First-principles data

* boron arsenide (#216), (111) ISF, p = 2×10²⁰ cm⁻³: LDA on r2SCAN geometries (remark: not checked against measurements) fault energy per unit area 27.9 mJ/m²
* zinc oxide (#186), intrinsic I1 fault on the (0001) plane, εxx = εyy = −2%, with x and y in the plane: LDA on r2SCAN geometries (remark: not checked against measurements) fault energy per unit area 18.2 mJ/m²
* cadmium telluride (#216), antiphase boundary with (110) as its boundary plane, laterally displaced from the ideal structure: r2SCAN (remark: not checked against measurements) fault energy per unit area 977 mJ/m²
* silicon carbide (#186), single Shockley fault with Zhdanov notation (4,2) on (0001), 6H polytype, Zhdanov notation read towards the Si face, 2% biaxial compressive strain in the plane: r2SCAN (remark: not checked against measurements) fault energy per unit area 2.5 mJ/m²
* InSb (F-43m), antiphase boundary on (110), after sliding sideways from the ideal structure, under 3% compressive strain along the plane's normal, counting the work against that constant stress: PBEsol on r2SCAN geometries (remark: not checked against measurements) fault energy per unit area 195 mJ/m²
* ruthenium (#225), (111) ISF, ε⊥ = +3% (tension positive), energies as enthalpies at the resulting constant normal stress: RPBE on r2SCAN geometries (remark: not checked against measurements) fault energy per unit area -353 mJ/m²
* palladium (#225), (111) ISF, εxx = εyy = −2%, with x and y in the plane: RPBE on r2SCAN geometries (remark: not checked against measurements) fault energy per unit area 111 mJ/m²
* gallium nitride (#216), extrinsic SF on (111): PBEsol on r2SCAN geometries (remark: not checked against measurements) fault energy per unit area -47.4 mJ/m²
* AlN (P63mc), inversion domain boundary of the type IDB* on (10-10), under 3% compressive strain along the plane's normal, counting the work against that constant stress: HSE06 on r2SCAN geometries (remark: not checked against measurements) fault energy per unit area 275 mJ/m²
* zinc selenide (#216), (111) lamella of four hexagonal-stacked layers, both boundaries taken together: HSE06 on r2SCAN geometries (remark: not checked against measurements) fault energy per unit area 26.9 mJ/m²
* gallium phosphide (#216), antiphase boundary with (110) as its boundary plane, with in-plane displacement from the ideal configuration, n-type, carrier density 2×10²⁰ cm⁻³: LDA on r2SCAN geometries (remark: not checked against measurements) fault energy per unit area 493 mJ/m²
* intrinsic fault in the (111) stacking of a random fcc Cu0.25Au0.75 alloy, before any segregation: PBEsol on r2SCAN geometries (remark: the same calculation in r2SCAN missed its lab check) SFE 47.9 mJ/m²
* silicon (#194), I2-type BSF on (0001): r2SCAN with an RPA correction fault energy per unit area -75.9 mJ/m²
* zinc telluride (#216), (111) coherent twin boundary, rotational twin, n-type, carrier concentration 2×10^20 cm^-3: PBEsol on r2SCAN geometries (remark: not checked against measurements) fault energy per unit area 11.3 mJ/m²
* boron nitride (#216), (111) ISF, p = 10×10²⁰ cm⁻³: r2SCAN (remark: not checked against measurements) fault energy per unit area 202 mJ/m²
* rhodium (#225), (111) coherent twin boundary: LDA on r2SCAN geometries (remark: not checked against measurements) fault energy per unit area 112 mJ/m²